## intermetallic Pt3AgCu8 (space group C2/m, no. 12)
vdW-DF2 results
remark: doubtful: it includes the strain energy of another functional's geometry
formation energy per atom: 0.0 eV/atom

## wolframite-type MgWO4 (space group P2/c, no. 13), substitutional As impurity at the W site, 1 in 8
HSE06 results
remark: doubtful: two programs disagree under PBEsol
substitution energy: 6.4 eV

## mercury zinc telluride (Hg2ZnTe3) (space group P3m1, no. 156), (11-20) facet, 4.5 Å film
HSE12s results
theoretical smallest valence-to-conduction band gap at the same k-point: 2.285 eV

## intermetallic BaPdGa (space group P2_13, no. 198), (110) facet, 9.6 Å film
r2SCAN+SOC results
work function φ: 2.2 eV